Computed values

## MgCd2SeSTe [Cm]
LDA results
hole effective mass (harmonic mean over directions): 0.256 m_e

## VCu2 [Immm]
HSE results
density of states within about 0.2 eV of the Fermi energy: 0.256 states/eV per atom
⟨v_F⟩: 4.613 10⁵ m/s
arithmetic mean of the Voigt and Reuss shear moduli: 48.85 GPa
VRH Young's modulus: 133.8 GPa
Voigt-Reuss-Hill Poisson ratio ν_VRH: 0.369
polycrystalline longitudinal elastic wave velocity v_l: 5.380 km/s

## V2MoCr [Fm-3m]
LDA results
atomic volume: 12.6 A^3/atom

## InAl4PAs4 [R3m], ε_biax = +3% in the (0001) plane
r²SCAN results
calculated electronic band gap: 1.42 eV

## HfSSe [P3m1], ε_biax = -0.8% in the (0001) plane
HSE06+D3(BJ) results
calculated electronic band gap: 0.69 eV

## half-Heusler TaFeSb [F-43m], +2.4% biaxial strain in the (111) plane, other dimensions held
r²SCAN results
mean nearest-neighbor separation: 2.562 Å
minimum first-shell distance around Fe: 2.552 Å
d_max from Fe to its first coordination shell: 2.620 Å

## AlAsO4 [P3121], +1.5% biaxial strain in the (0001) plane
HSE results
lattice parameter a: 5.186 Å
c-axis lattice parameter: 11.27 Å
ρ_calc: 3.149 g cm⁻³
mean nearest-neighbor separation: 1.682 Å
minimum first-shell distance around Al: 1.748 Å
d_max from Al to its first coordination shell: 1.750 Å
experimental value: unstrained AlAsO4 (quartz type (C8), P3121): a = 5.04 Å; unstrained AlAsO4 (trigonal, P3121): density 3.25 g/cm³ (298 K)

## Hg3ZnSTe3 [R3m], ε_biax = -1.2% in the (11-20) plane
mBJ results
calculated electronic band gap: 0.73 eV

## MgSO4 (magnesium sulphate) [I-4], uniaxial strain ∥ [001]: -0.5%
r²SCAN results
E(ε) − E(0): 0.040 meV per atom
applied uniaxial stress (σ > 0 for tension): -0.079 GPa

## ordered Sn0.5Si0.5O2 [I-4], uniaxial strain ∥ [100]: -2.4%
HSE results
c-axis lattice parameter: 7.929 Å
ρ_calc: 3.229 g cm⁻³
mean nearest-neighbor separation: 1.671 Å
minimum first-shell distance around O: 1.620 Å
d_max from O to its first coordination shell: 1.622 Å
mean lateral strain ε_lat: 0.189 %

## Na2ThAu2Te4 [C2/m]
GGA-PBEsol results
formation energy per atom: -0.74 eV per atom

## PtAu [P4/nmm]
MACE-MPA-0 (machine-learned potential) results
total energy with respect to the CuPt structure type: -4.33 meV per atom

## Cu2HgSnSe2Te2 [Fmm2]
HSE results
remark: doubtful: it includes the strain energy of another functional's geometry
formation energy per atom: -0.32 eV per atom

## Zn2Sn2As3Sb [C2]
PET-MAD-S 1.6 (machine-learned potential) results
minimum optical phonon frequency ω_min at the Γ point (imaginary modes negative): 66.01 cm-1

## In2WO6 [P-31m]
SevenNet-0+D3(BJ) (machine-learned potential) results
atomic volume: 12.1 A^3/atom

## KNaZnTe2 [I-4m2]
GGA-PBEsol results
highest Γ-point phonon frequency of the simulation cell: 242.8 cm-1

## Ag2SeI4 [I4/m], on the lattice of Ag2TeI4
r²SCAN results
static dielectric constant: 13.1

## Li2ReBr6 [R-3]
r2SCAN+rVV10 results
remark: not the ground state
ρ_calc: 4.950 g cm⁻³
mean nearest-neighbor separation: 2.561 Å
lattice parameter a: 6.553 Å
c-axis lattice parameter: 18.39 Å
average distance d_avg from Br to the 3 nearest atoms: 2.635 Å

## Pt5GaP [P4/mmm]
SCAN results
formation energy per atom: -0.52 eV per atom

## MgZn2S2Te [P3m1]
GGA-PBEsol results
compression modulus: 59 GPa

## Au2InSn3 [P-4m2]
MACE-MPA-0 (machine-learned potential) results
compression modulus: 65 GPa

## Cs2HgPo2 [C2/m], [001] axis strained by +1.5%, remaining dimensions unchanged
GGA-PBEsol results
E(ε) − E(0): 0.702 meV per atom
applied uniaxial stress (σ > 0 for tension): 0.256 GPa

## Cs2PtP2 [Cmcm]
SCAN+rVV10 results
formation energy per atom: -0.70 eV per atom

## PbSn2ZnSe4 [Cm]
GGA-PBEsol results
remark: doubtful
relative permittivity ε_r (electronic contribution, averaged over directions): 16.18
direction-averaged n(0): 4.023